DFT results

Q: What does PBE give for hexagonal AlInO3 in P63/mmc, #194 ((0001) in-plane biaxial strain of +1.5%)?
A: The hole eff. mass (directional harmonic avg.) is 1.423 m₀.